Calculated properties

Compound  System  Functional  Remark  Result
SiO₂ glass  one HF molecule, static structure, most stable location in one simulation box, center-to-nearest-atom distance in undisturbed glass: 2.78 Å, shortest contact: H···O 1.78 Å  r2SCAN+rVV10  a learned potential made the glass  total Bader charge of the molecule -0.03 e; molecular bond distance d_mol 0.948 Å; max. atomic displ. (host atoms) 0.12 Å; glass strain energy 0.07 eV
borophosphosilicate glass (Si₂₈B₆P₄O₇₅, B:P:Si = 3:2:14)  one HF molecule, static structure, most stable location in one simulation box, center-to-nearest-atom distance in undisturbed glass: 2.58 Å, shortest contact: H···O 1.56 Å  r2SCAN+rVV10  the glass is a bond-switching model; for the intact gas, which may also react with the glass  total Bader charge of the molecule -0.06 e; molecular bond distance d_mol 0.973 Å; max. atomic displ. (host atoms) 0.14 Å; glass strain energy 0.07 eV
organosilicate glass (SiCOH) with 25% of the bridging O atoms replaced by CH₂ (Si₃₂C₁₆O₄₈H₃₂ supercell)  one NO molecule, at one cell's bottleneck, in a ring of 8 Si, 2 C and 6 O atoms, centred 1.35 Å from the nearest atom of the undisturbed glass, closest contact O to H 2.33 Å, at the transition state  r2SCAN+rVV10  the glass is a bond-switching model; the search can miss sites where the gas takes an electron or reacts  total Bader charge of the molecule -0.05 e; spin moment on the molecule normalized to the free-molecule value 0.97; molecular bond distance d_mol 1.170 Å; max. atomic displ. (host atoms) 1.38 Å; glass strain energy 0.33 eV
amorphous Si₃₆F₈O₆₈ representing fluorosilicate glass (SiOF) with 7 at.% F  one NO molecule, static structure, most stable location in one simulation box, center-to-nearest-atom distance in undisturbed glass: 3.12 Å, shortest contact: N···O 2.91 Å  r2SCAN+rVV10  the glass is a bond-switching model; the search can miss sites where the gas takes an electron or reacts  total Bader charge of the molecule 0.00 e; spin moment on the molecule normalized to the free-molecule value 0.99; molecular bond distance d_mol 1.165 Å; max. atomic displ. (host atoms) 0.03 Å; glass strain energy 0.00 eV
porous OSG (SiCOH) with CH3/Si = 2/3 (Si₂₇C₁₈O₄₅H₅₄ cell)  one CH4 molecule, transition-state geometry, bottleneck of one simulation cell, centered 2.79 Å from the nearest atom of the unperturbed host, shortest guest–host contact 2.40 Å (H···H)  r2SCAN+rVV10  the glass is a bond-switching model; what the saddle joins is unconfirmed; one of the path's saddles is unconfirmed, so the barrier may be too low; a lower path may be missing; the top is approximate, as no saddle converged  total Bader charge of the molecule 0.01 e; max. bond length (molecule) 1.091 Å; max. atomic displ. (host atoms) 0.22 Å; glass strain energy 0.03 eV
amorphous SiO₂ containing one OH for every six silicon atoms (simulated as Si₃₆O₇₅H₆)  one HCl molecule, static structure, most stable location in one simulation box, center-to-nearest-atom distance in undisturbed glass: 3.33 Å, shortest contact: H···O 2.00 Å  r2SCAN+rVV10  the glass is a bond-switching model  total Bader charge of the molecule 0.00 e; molecular bond distance d_mol 1.300 Å; max. atomic displ. (host atoms) 1.17 Å; glass strain energy 0.10 eV
amorphous Si4O5N2  one CO2 molecule, at one cell's bottleneck, in a ring of 8 Si, 4 N and 4 O atoms, centred 1.93 Å from the nearest atom of the undisturbed glass, closest contact C to O 2.29 Å, at the transition state  r2SCAN+rVV10  a learned potential made the glass; for the intact gas, which may also react with the glass  total Bader charge of the molecule -0.05 e; max. bond length (molecule) 1.168 Å; max. atomic displ. (host atoms) 0.57 Å; glass strain energy 1.19 eV
organosilicate glass (SiCOH) with one methyl group to three Si (modelled as Si30C10O55H30)  one H2 molecule, at one cell's bottleneck, in a ring of 11 Si and 11 O atoms, centred 1.76 Å from the nearest atom of the undisturbed glass, closest contact H to H 2.01 Å, at the transition state  r2SCAN+rVV10  the glass is a bond-switching model  total Bader charge of the molecule -0.01 e; molecular bond distance d_mol 0.739 Å; max. atomic displ. (host atoms) 0.41 Å; glass strain energy 0.13 eV